DFT results

Ge2SbScSe5 in Cm by HSE06 => atomic volume 25.9 Å³ per atom
Sc4CuAgGa6 in Fmm2 by r2SCAN => atomic volume 17.5 Å³ per atom